Computed values

| Crystal | Symmetry | System | Theory | Lattice constant a [Å] | Lattice constant b [Å] | Lattice constant c [Å] | Mean distance from the doped site to its 10 nearest neighbours [Å] | Change in volume per atom [%] |
|---|---|---|---|---|---|---|---|---|
| Cs2MnTe2 | C2/c | Ba_Cs, 1 of 12 replaced | DFT-r2SCAN | 10.66 | 15.30 | 7.137 | 3.872 | -2.173 |